DFT results

Q: What does rev-vdW-DF2 give for AlCl₃F(ads) → AlCl₃(ads) + F(ads) on Al-terminated Al₃Ti(110)?
A: The Al–F distance in the transition state, breaking bond is 3.16 Å, the imaginary frequency of the transition state (magnitude, rigid slab) is 78 cm-1, the transition-state net Bader charge of the adsorbate is -2.20 e and the ΔZPE‡ (forward) is -0.01 eV.